- bare W(110), one impact of a neutral 75 eV Ar atom, incident along the normal, aimed at a point 0.1 Å from the highest W atom, on a line that passes 0.10 Å from W at the top and 1.48 Å from W 2.1 Å below the top, slab at 0 K: r2SCAN (remark: not checked against measurements; a longer run might end differently; one trajectory, not a mean) lasting energy change (of the relaxed slab and whatever left it, at rest, over the untouched slab and the free projectile) 4.73 eV
- N vacancy near the heterointerface of Al0.5Ga0.5N grown pseudomorphically on GaN(0001), 1.5 Å deep on the Al0.5Ga0.5N side of interface 2 with N-polar (000-1) GaN, 2 Al + 2 Ga neighbours: HSE06 (remark: one site in one model) net spin moment (charge state +1) 0.00 μB, shortest distance across the vacancy, Ga-Ga (charge state +1) 3.07 Å
- a 5-atom Al cluster on bare TiC(100), lowest form found, unreacted with the surface: PBEsol (remark: the same calculation in r2SCAN+rVV10 missed its lab check; a larger cell may hold a lower, longer shape) binding energy per atom against isolated adatoms (positive if bound) 0.88 eV, energy to detach one atom as an isolated adatom 0.76 eV, energy per atom relative to the bulk metal 0.03 eV, binding energy per atom against free atoms (positive if bound) 3.78 eV, energy to split into adsorbed clusters of 3 and 2 atoms 2.39 eV
- amorphous oxide with a metal composition of In:Ga:Zn = 2:1:3, In atom (with a share of the trapped electrons; neighbours O at 2.16, 2.17, 2.25, 2.26 and 2.61 Å; nearest metal Zn at 2.62 Å; 2.06 Å from the defect) at an O vacancy (charge 0; the missing O was bonded to 2 In and 1 Zn; nearest metals Zn at 1.3 Å, In at 2.1 Å, In at 2.2 Å, Ga at 2.9 Å and Ga at 3.0 Å): LAK ΔSCF on r2SCAN geometries (remark: not checked against measurements; a learned potential made the glass) core-level In 3d binding-energy shift (relative to its element's mean in the defect-free film) -0.61 eV
- decomposition of adsorbed Ni(PF3)4 to adsorbed Ni(PF3)3 and adsorbed PF3 on Al/Ni-terminated NiAl(110): harmonic transition-state theory on rev-vdW-DF2 (remark: this method missed its lab check on barriers) log10 of the reaction probability per collision from the gas (300 °C) -11.0
- gaseous InH3(SMe2), name: (dimethyl sulfide)trihydridoindium: binary-encounter-Bethe (BEB) theory on G0W0 levels//ωB97X-D3(BJ) (remark: not checked against measurements) total electron-impact ionization cross section at 10 eV 0.0644 Å², total electron-impact ionization cross section at 12 eV 1.13 Å², total electron-impact ionization cross section at 15 eV 2.98 Å², total electron-impact ionization cross section at 20 eV 6.54 Å², total electron-impact ionization cross section at 30 eV 11.5 Å², total electron-impact ionization cross section at 50 eV 15.3 Å²
- aqueous-phase scission of the titanium–oxygen bond in Ti(OH)F2-OTi(OH)3 (a molecular model for TiO2) by H2O2 (whose oxygen–oxygen bond stays intact), plus 3 explicit H2O, etchant conc. 1 M, route beginning with attachment of the incoming group to the metal: B3LYP-D4/C-PCM (remark: this method missed its lab check; the metal has fewer neighbors than in many solids, so may react far more easily than its film; the metal may hold too few waters; ωB97M-V's barriers on metals are below measured ones; forms with a further bridge, which can be much lower, were left out) Gibbs energy rise at 25 °C (between the two points that set ωB97M-V's barrier) 44.5 kJ/mol
- reaction Cu(dmap)2(g) + [AlI3]2(g) + 3 H2(g) → CuAl2(s) + Hdmap(g) + CH3N(CH3)CH2C(CH3)O(g) + 6 HI(g), Hdmap: 1-dimethylamino-2-propanol, dmap: 1-dimethylamino-2-propoxide: ωB97M(2) with measured sublimation enthalpies and rev-vdW-DF2's formation energy of the solid (remark: the same calculation in ωB97M-V missed its lab check) reaction enthalpy at 298 K 5.91 eV
- amorphous Ta2O5 with 4.7 OH groups/nm², Hf atom (in C7H12HfNO; bonded to N, O and 5 C, and to 2 O of the surface) of the adsorbed product of the step O-Hf(C5H5)(NMe2)2* + H2O → O-Hf(C5H5)(NMe2)(OH)* + HNMe2 (earlier: HfCp(NMe2)3 binds at O-H and loses NMe2 as HNMe2), surface coverage 0.79 nm⁻²: r2SCAN on r2SCAN+rVV10 geometries (remark: one small patch, and a learned potential made the glass; the surface is metastable, as it has a lower form; the product may have lower forms) Bader charge of Hf (ground state) 2.42 e, Bader charge of Hf (with the core hole, counting its charge) 2.43 e, adsorbate's gain of Bader electrons with the core hole (which overstates the charge transfer) 0.31
- OH-covered monoclinic HfO2(-111) (2.3 terminal OH nm⁻², 2.3 bridging OH nm⁻²), loss peak (mostly the O-H stretch of OH bonded to Hf) in the infrared difference spectrum (after less before, reacting groups only, field normal to the surface, 20 cm-1 line width) of the step OH* + MeSO3H → O3SMe* + H2O, in-plane cell area of 1.3 nm²: r2SCAN+rVV10 (remark: not checked against measurements; the product may have lower forms) infrared intensity lost (per cell, as that of one line of the same height) 13 km/mol
- aqueous reaction of water with the SiO2 model cluster Si(OH)3-OSi(OH)2F that breaks the Si–O bond, associative pathway in pure water, 3 extra explicit H2O: ωB97M-V/C-PCM//B3LYP-D4 (remark: this method missed its lab check) Gibbs energy of the reactant complex relative to the separated reactants (25 °C) -1.4 kJ/mol, Gibbs energy of the first transition state relative to the separated reactants (Si-O forms, 25 °C) 50.4 kJ/mol, Gibbs energy of the first intermediate relative to the separated reactants (adduct, 25 °C) 51.1 kJ/mol, Gibbs energy of the second intermediate relative to the separated reactants (adduct, 25 °C) 85.4 kJ/mol, Gibbs energy of the product complex relative to the separated reactants (25 °C) 16.6 kJ/mol
- CH3OH* dissociation into CH3* and OH* on Cl-precovered Rh(211) (5.6 Cl/nm²), in-plane cell area 1.07 nm²: r2SCAN+rVV10//rev-vdW-DF2 (remark: the same calculation in rev-vdW-DF2 missed its lab check on clean surfaces' barriers; the slab's lower magnetic state isn't used) activation barrier from the adsorbed reactant 1.94 eV, reverse activation barrier from the separately adsorbed products 1.76 eV, energy of the transition state relative to the gas-phase reactant 1.00 eV, energy of the transition state less that on the clean surface, both relative to the gas 0.53 eV
- α-alumina, silicon–silicon defect pair (Si_Al–Si_Al), energetically preferred configuration in each charge state: DD-r2SCAN (remark: not checked against measurements) lowest principal value of the elastic dipole (positive if it expands the crystal) (charge -2, Fermi level at the valence band top) 20.9 eV, middle principal value of the elastic dipole (positive if it expands the crystal) (charge -2, Fermi level at the valence band top) 44.4 eV, highest principal value of the elastic dipole (positive if it expands the crystal) (charge -2, Fermi level at the valence band top) 44.4 eV
- Zr at the Mo(110)/bcc Ta(110) coincidence interface, solute substituted into the most open Mo site, one per 0.63 nm², 9:8 surface cells matched, rotation angle 19.5°, Ta strains 1.1% and 1.1%: r2SCAN (remark: not checked against measurements; an idealized interface, with no sites tried inside the Ta; an atom of the conductor has entered the other material) segregation energy from a substitutional site in bulk Mo (negative if bound) 0.80 eV
- low-density a-InGaZnO4 containing one V_O, ρ = 5.24 g cm⁻³, S6 (168-atom structural model): HSE06 (relaxed in HSE06) + transition-state theory with r2SCAN prefactors (remark: a learned potential made the glass; not checked against measurements; corrected for the glass's own relaxation) log10 of the diffusivity's Arrhenius prefactor in cm²/s (charge +2, 100 to 400 °C) 0.3
- diamond-cubic Ge (space group Fd-3m), Mg on Ge's site, at the measured lattice, charge -2, Td symmetry, local vibrational mode: the only one, 3-fold degenerate: HSE06 (remark: the cell may be too small) harmonic wavenumber (64-site cell, one k-point) 373 cm-1